Calculated properties

a-InGaZnO4 (cooling rate 270 K/ps), O atom (neighbours Ga at 1.87 Å (which has 4 O), Ga at 1.89 Å (4 O), Ga at 2.04 Å (4 O); 2.21 Å from the defect) at an O vacancy holding two H (charge 0; as two H on metals; the missing O was bonded to 2 In and 2 Ga; nearest metals Ga at 1.8 Å, In at 2.1 Å, Ga at 2.4 Å, In at 2.5 Å and In at 3.6 Å) by HSE06 ΔSCF on r2SCAN geometries (remark: not checked against measurements; a learned potential made the glass) -> ΔEB(O 1s) with respect to the pristine-film O average 0.65 eV
amorphous indium zinc oxide with an atomic In:Zn ratio of 5:1, O atom (neighbours In at 2.08 Å (which has 5 O), In at 2.11 Å (5 O), In at 2.27 Å (6 O), In at 2.27 Å (5 O)), pristine, quenched model 2 by r2SCAN ΔSCF (remark: not checked against measurements; a learned potential made the glass) -> ΔEB(O 1s) with respect to the pristine-film O average 0.47 eV
a-HfO2 on a-InGaZnO4, O atom (bonded to 3 In at 2.07 to 2.18 Å; 2.2 Å from the defect's centre; 4.3 Å into the amorphous InGaZnO4 from the interface) at an O vacancy (charge +2; 5.2 Å into the amorphous InGaZnO4 from the interface) in a stack by r2SCAN ΔSCF on HSE06 geometries (remark: atoms' shifts narrowly missed their lab check; one small model of the interface; includes a wider rearrangement of the stack; atoms move off their sites) -> O 1s CLS vs. mean BE inside defect-free a-InGaZnO4 -0.24 eV
monoclinic zirconium(IV) oxide, Hf_Zr, charge 0, atom: O with 2 Zr at 2.05 to 2.16 Å and 1 Hf at 2.06 Å, 2.1 Å from the defect by r2SCAN ΔSCF (remark: such values missed their lab check) -> O 1s binding energy shift with respect to the corresponding site in the pristine bulk 0.01 eV, O 1s binding energy minus its site-averaged value in the defect-free lattice -0.21 eV, initial-state O 1s binding-energy shift with respect to the corresponding site in the pristine crystal -0.04 eV, final-state term of the O 1s CLS (referenced to the equivalent site in the defect-free bulk) 0.05 eV
(101) surface of α-cristobalite SiO2 with a single-silanol density of 4.9 nm⁻², O atom (in a molecule with no bond to the surface; bonded to S; accepting 2 H bonds from O) of intact adsorbed MeSO3H, surface coverage 0.61 nm⁻² by r2SCAN ΔSCF on r2SCAN+rVV10 geometries (remark: not checked against measurements) -> chemical shift ΔEb of the O 1s photoelectron line against S-bonded O in methanesulphonic acid vapour -0.50 eV, initial-state part of the O 1s shift (relative to O bonded to S in gaseous MeSO3H) 0.45 eV, final-state (screening) part of the O 1s shift (relative to O bonded to S in gaseous MeSO3H) -0.95 eV
Al2O3 on the In-terminated (001) face of InP, O atom (bonded to 3 Al at 1.74 to 1.91 Å; 1.7 Å into the amorphous Al2O3 from the interface) in a stack by r2SCAN ΔSCF on HSE06 geometries (remark: atoms' shifts narrowly missed their lab check; one small model of the interface) -> ΔBE(O 1s) vs. the amorphous Al2O3 interior mean -0.97 eV
HfO2-covered Si(001), O atom (bonded to 2 Hf at 1.92 to 1.97 Å with an angle of 154°; 5.1 Å into the amorphous HfO2 from the interface) in a stack by r2SCAN ΔSCF on HSE06 geometries (remark: atoms' shifts narrowly missed their lab check; one small model of the interface) -> ΔBE(O 1s) vs. the amorphous HfO2 interior mean -0.98 eV
rutile titanium(IV) oxide (P42/mnm, No. 136), (H_i–V_Ti) defect complex, charge -3, atom: O with 2 Ti at 1.80 to 1.81 Å, 2.1 Å from the defect by r2SCAN ΔSCF (remark: such values missed their lab check) -> O 1s core-level shift relative to the perfect crystal -0.41 eV, initial-state component of the oxygen 1s XPS chemical shift, referenced to the defect-free host -0.33 eV, final-state relaxation contribution to the O 1s BE shift from the perfect-lattice value -0.08 eV
hydroxylated α-Al2O3(0001), with 15.3 bridging OH per nm², O atom (in H2HfO2; bonded to H and Hf; one of 2 alike) of the adsorbed product of the step O-H* + O-Hf(OH)3* → (O)2Hf(OH)2* + H2O (earlier: HfCl4 binds at O-H and loses Cl as HCl, then H2O replaces the grafted group's Cl with OH, releasing HCl (three times)), coverage 0.73 per nm² by HSE06 ΔSCF on r2SCAN+rVV10 geometries (remark: not checked against measurements; the product may have lower forms) -> ΔBE(O 1s) vs. gas-phase H2O (reference O bonded to 2 H) -4.51 eV
amorphous gallium zinc oxide with an atomic Ga:Zn ratio of 1:5, O atom (neighbours Ga at 1.85 Å (which has 4 O), Zn at 1.91 Å (4 O), Zn at 1.98 Å (3 O); 2.44 Å from the defect) at an O vacancy (charge 0; the missing O was bonded to 1 Ga and 3 Zn; nearest metals Zn at 1.3 Å, Zn at 1.6 Å, Zn at 1.8 Å, Ga at 2.3 Å and Zn at 3.3 Å) by r2SCAN ΔSCF (remark: not checked against measurements; a learned potential made the glass) -> ΔEB(O 1s) with respect to the pristine-film O average -0.29 eV
Si4O5N2 on Si(001), O atom (bonded to 2 Si at 1.61 to 1.63 Å with an angle of 126°; 3.3 Å from the defect's centre; 5.4 Å into the amorphous Si4O5N2 from the interface) at a Si dangling bond (backed by two N and one O) with added F (charge 0; 2.4 Å into the amorphous Si4O5N2 from the interface) in a stack by PBEsol ΔSCF on HSE06 geometries (remark: atoms' shifts narrowly missed their lab check; one small model of the interface) -> O 1s CLS vs. mean BE inside defect-free a-Si4O5N2 -0.18 eV, initial-state component of the O 1s binding-energy shift, referenced to the average peak position inside the pristine a-Si4O5N2 -0.26 eV, O 1s binding energy shift arising from final-state effects, relative to the average line inside the amorphous Si4O5N2 in the absence of the defect 0.08 eV
amorphous In-Ga-Zn-O (In:Ga:Zn = 1:3:2), O atom (neighbours Ga at 1.85 Å (which has 4 O), Zn at 1.90 Å (4 O), Ga at 2.09 Å (5 O); 3.48 Å from the defect) at an O vacancy (charge +2; the missing O was bonded to 3 Ga; nearest metals Ga at 1.7 Å, Ga at 1.9 Å, Zn at 3.1 Å, Zn at 3.3 Å and Ga at 3.4 Å) by r2SCAN ΔSCF (remark: not checked against measurements; a learned potential made the glass; includes a lasting rearrangement of the glass; without the cell's charged background, about 0.2 eV higher per unit of positive charge) -> ΔEB(O 1s) with respect to the pristine-film O average -0.53 eV
monoclinic HfO2(010) between TiN(001) electrodes, O atom (bonded to 3 Hf at 2.04 to 2.15 Å; 3.1 Å from the defect's centre; 4.4 Å into the monoclinic HfO2(010) from the electrode's outer plane) at an O vacancy (4.3 Å into the monoclinic HfO2(010) from the electrode's outer plane) in a stack by LAK ΔSCF on r2SCAN geometries (remark: atoms' shifts narrowly missed their lab check; one small model of the interface; the stack has a lower, rebuilt form; includes a wider rearrangement of the stack) -> O 1s BE shift vs. the same atom without the defect 0.69 eV
amorphous In-Ga-Zn-O (In:Ga:Zn = 3:1:2), O atom (neighbours Ga at 1.90 Å (which has 5 O), Zn at 1.91 Å (5 O), In at 2.08 Å (5 O); 2.57 Å from the defect) at an O vacancy (charge +2; the missing O was bonded to 3 In and 1 Zn; nearest metals In at 2.4 Å, In at 2.5 Å, In at 2.6 Å, Zn at 2.8 Å and In at 3.5 Å) by r2SCAN ΔSCF (remark: not checked against measurements; a learned potential made the glass; without the cell's charged background, about 0.2 eV higher per unit of positive charge) -> ΔEB(O 1s) with respect to the pristine-film O average 0.03 eV
amorphous In-Ga-Zn-O (In:Ga:Zn = 1:1:4), O atom (neighbours Zn at 1.93 Å (which has 2 O), Zn at 2.05 Å (4 O), In at 2.14 Å (5 O), In at 2.15 Å (5 O); 3.14 Å from the defect) at an O vacancy (charge 0; the missing O was bonded to 1 In and 3 Zn; nearest metals Zn at 1.5 Å, Zn at 1.7 Å, Zn at 1.8 Å, In at 2.3 Å and Zn at 3.3 Å) by LAK ΔSCF on r2SCAN geometries (remark: not checked against measurements; a learned potential made the glass) -> ΔEB(O 1s) with respect to the pristine-film O average 0.03 eV
amorphous In-Ga-Zn-O (In:Ga:Zn = 1:1:2), O atom (of a hydroxyl; neighbours Ga at 1.88 Å (which has 4 O), Zn at 1.99 Å (3 O); H at 0.983 Å; 0.98 Å from the defect) at an O vacancy holding two H (charge +2; as one H on metal and a hydroxyl; the missing O was bonded to 2 In and 2 Zn; nearest metals Zn at 1.8 Å, In at 2.1 Å, In at 2.4 Å, Zn at 3.0 Å and Ga at 3.4 Å) by r2SCAN ΔSCF (remark: a learned potential made the glass; without the cell's charged background, about 0.2 eV higher per unit of positive charge) -> ΔEB(O 1s) with respect to the pristine-film O average 1.45 eV
monoclinic hafnium(IV) oxide, (O_i–H_i) defect complex, charge -1, atom: O with 1 H at 0.97 Å, 3 Hf at 2.17 to 2.37 Å and 6 O at 2.29 to 2.61 Å, part of the defect by HSE06 ΔSCF on r2SCAN geometries (remark: such values missed their lab check) -> O 1s binding energy minus its site-averaged value in the defect-free lattice 0.71 eV
bare, unpassivated (110) InP, O atom (bonded to C, and to In of the surface) of intact adsorbed acetic acid, surface coverage 0.68 nm⁻² by PBEsol ΔSCF on r2SCAN+rVV10 geometries (remark: not checked against measurements; less sure, as electrons probably drifted into a level that the hole pulls down) -> EB(O 1s) − EB(O 1s, O bonded to C in AcOH gas) -0.70 eV
layer of (100)-oriented o-Hf0.5Zr0.5O2 with an amorphous SiO2 underlayer, O atom (bonded to 2 Zr at 2.06 to 2.23 Å and 2 Hf at 2.26 to 2.35 Å; 2.2 Å from the defect's centre; 2.4 Å into the orthorhombic Hf0.5Zr0.5O2 from the interface) at an O vacancy (charge +1; spin moment 1 μB; 3.0 Å into the orthorhombic Hf0.5Zr0.5O2 from the interface) in a stack by r2SCAN ΔSCF on HSE06 geometries (remark: atoms' shifts narrowly missed their lab check; one small model of the interface; the alloy is an ordered stand-in; the mean of any spin-split line) -> core-level O 1s binding-energy shift (relative to the mean line inside the orthorhombic Hf0.5Zr0.5O2 without the defect) 0.38 eV
HfO2/SiO2/(110) Si heterostructure, O atom (bonded to 2 Si at 1.62 to 1.64 Å with an angle of 140°; 3.3 Å from the defect's centre; 0.6 Å into the amorphous SiO2 from the Si/SiO2 interface at the channel's lower face) at a Si dangling bond (backed by three Si, a centre of the Pb family) (charge +1; 1.2 Å into the Si from the Si/SiO2 interface at the channel's lower face) in a stack by PBEsol ΔSCF on HSE06 geometries (remark: atoms' shifts narrowly missed their lab check; one small model of the interface; a final state kept from drawing electrons into an empty level) -> O 1s BE shift vs. the same atom without the defect 0.32 eV, O 1s binding-energy shift excluding final-state screening, vs. the same atom with no defect 0.45 eV, final-state relaxation contribution to the O 1s BE shift vs. the same atom with no defect -0.13 eV
bare, unpassivated (10-10) GaN, O atom (in C5H7O2; bonded to C, and to Ga of the surface; one of 2 alike) of reacted acetylacetone (enol) (split into C5H7O2 (on Ga) and H (on N)), surface coverage 1.01 nm⁻² by HSE06 ΔSCF on r2SCAN+rVV10 geometries (remark: not checked against measurements; other products may be lower) -> O 1s core-level shift vs. C-bonded O in gaseous Hacac -0.58 eV
HfO2 on In-terminated InP(001), O atom (bonded to 3 Hf at 2.10 to 2.12 Å; 5.2 Å into the amorphous HfO2 from the interface) in a stack by PBEsol ΔSCF on HSE06 geometries (remark: atoms' shifts narrowly missed their lab check; one small model of the interface) -> ΔBE(O 1s) vs. the amorphous HfO2 interior mean 0.41 eV, initial-state component of the oxygen 1s chemical shift from the mean peak position inside the amorphous HfO2 0.41 eV, ΔBE(O 1s) from final-state screening (vs. a-HfO2 interior average) 0.00 eV
amorphous In-Ga-Zn-O (In:Ga:Zn = 2:1:3), O atom (neighbours Zn at 1.90 Å (which has 4 O), Zn at 1.92 Å (5 O), In at 2.17 Å (6 O), Zn at 2.50 Å (5 O)), pristine, quenched model 1 by HSE06 ΔSCF on r2SCAN geometries (remark: not checked against measurements; a learned potential made the glass) -> ΔEB(O 1s) with respect to the pristine-film O average -1.18 eV
amorphous In-Ga-Zn oxide (In:Ga:Zn = 4:2:3), O atom (neighbours Ga at 1.98 Å (which has 6 O), In at 2.06 Å (5 O), In at 2.09 Å (5 O); 3.71 Å from the defect) at an O vacancy holding one H (charge +1; as H on metal; the missing O was bonded to 1 In, 1 Ga and 2 Zn; nearest metals Zn at 1.9 Å, Zn at 2.0 Å, Ga at 2.9 Å, Ga at 3.0 Å and In at 3.7 Å) by HSE06 ΔSCF on r2SCAN geometries (remark: not checked against measurements; a learned potential made the glass; includes a lasting rearrangement of the glass; without the cell's charged background, about 0.2 eV higher per unit of positive charge) -> ΔEB(O 1s) with respect to the pristine-film O average -0.25 eV
amorphous In-Ga-Zn-O (In:Ga:Zn = 5:1:6), O atom (neighbours Zn at 1.95 Å (which has 4 O), Zn at 1.97 Å (4 O), In at 2.03 Å (5 O); 2.95 Å from the defect) at an O vacancy holding one H (charge -1; as H on metal; the missing O was bonded to 1 In, 1 Ga and 1 Zn; nearest metals Ga at 1.6 Å, In at 2.2 Å, Zn at 2.9 Å, In at 3.3 Å and In at 3.5 Å) by LAK ΔSCF on r2SCAN geometries (remark: not checked against measurements; a learned potential made the glass; it may ionize in a larger cell; metals trap two of the electrons, and in HSE06 such forms are almost never as stable as charge +1; without the cell's charged background, about 0.2 eV higher per unit of positive charge) -> ΔEB(O 1s) with respect to the pristine-film O average -0.48 eV
amorphous In-Ga-Zn-O (In:Ga:Zn = 2:3:1), O atom (of a hydroxyl; neighbours Ga at 1.86 Å (which has 4 O), Ga at 2.18 Å (5 O); H at 0.990 Å; 0.99 Å from the defect) at interstitial H (charge -1; as a hydroxyl; nearest metals Ga at 2.5 Å, Ga at 2.6 Å, Ga at 2.6 Å, In at 2.9 Å and In at 2.9 Å) by r2SCAN ΔSCF (remark: a learned potential made the glass; it may ionize in a larger cell; metals trap two of the electrons, and in HSE06 such forms are almost never as stable as charge +1; without the cell's charged background, about 0.2 eV higher per unit of positive charge) -> ΔEB(O 1s) with respect to the pristine-film O average 0.75 eV
HfO2/SiO2 on strained Si0.75Ge0.25(001) with the in-plane lattice constant of Si, O atom (bonded to 2 Si at 1.64 Å with an angle of 147°; 1.6 Å from the defect's centre; at the Si0.75Ge0.25/SiO2 interface at the channel's lower face) at a Si dangling bond (backed by two Ge and one O) (charge 0; spin moment 1 μB; 0.4 Å into the Si0.75Ge0.25 from the Si0.75Ge0.25/SiO2 interface at the channel's lower face) in a stack by HSE06 ΔSCF (remark: atoms' shifts narrowly missed their lab check; one small model of the interface; the alloy is an ordered stand-in; the mean of any spin-split line) -> O 1s BE shift vs. the same atom without the defect -0.11 eV
Si(001)–SiO2 interface model 2, O atom (bonded to 2 Si at 1.62 to 1.67 Å with an angle of 119°; 1.4 Å from the defect's centre; 1.3 Å into the Si from the interface) at a regular Si-Si bond with added H and NH2 (charge 0; 0.4 Å into the Si from the interface) in a stack by r2SCAN ΔSCF on HSE06 geometries (remark: atoms' shifts narrowly missed their lab check; one small model of the interface; includes this model's interface dipole) -> O 1s CLS vs. mean BE inside defect-free a-SiO2 -1.66 eV
amorphous In-Ga-Zn-O (In:Ga:Zn = 1:3:6), O atom (neighbours Ga at 1.87 Å (which has 4 O), Zn at 1.97 Å (4 O), Zn at 1.97 Å (4 O), Zn at 2.25 Å (5 O)), pristine, quenched model 2 by r2SCAN ΔSCF (remark: not checked against measurements; a learned potential made the glass) -> ΔEB(O 1s) with respect to the pristine-film O average -0.22 eV
monoclinic HfO2(010) between Mo(110) electrodes with 5.6 more O per nm², O atom (bonded to 1 Mo at 2.02 Å and 2 Hf at 2.04 to 2.05 Å; 1.9 Å into the monoclinic HfO2(010) from the electrode's outer plane) in a stack by LAK ΔSCF on r2SCAN geometries (remark: atoms' shifts narrowly missed their lab check; one small model of the interface; the shift's zero is unsure by a few tenths of an eV) -> O 1s CLS vs. mean BE in m-HfO2(010) at 3–5.5 Å from the metal -0.67 eV
a-SiO2 on a-InGaZnO4, O atom (bonded to 1 Ga at 1.86 Å and 2 In at 2.15 to 2.34 Å; 2.8 Å from the defect's centre; 1.6 Å into the amorphous InGaZnO4 from the interface) at an O vacancy with added H (charge +1; 0.4 Å into the amorphous SiO2 from the interface) in a stack by HSE06 ΔSCF (remark: atoms' shifts narrowly missed their lab check; one small model of the interface) -> O 1s CLS vs. mean BE inside defect-free a-InGaZnO4 0.16 eV
layer of (100)-oriented o-HfO2 with an amorphous SiO2 underlayer, added O atom (bonded to 1 Si at 1.59 Å and 1 Hf at 2.06 Å with an angle of 98°; 0.6 Å into the amorphous SiO2 from the interface) at interstitial O (charge -2; 0.6 Å into the amorphous SiO2 from the interface) in a stack by r2SCAN ΔSCF on HSE06 geometries (remark: atoms' shifts narrowly missed their lab check; one small model of the interface; includes this model's interface dipole) -> core-level O 1s binding-energy shift (relative to the mean line inside the orthorhombic HfO2 without the defect) -1.04 eV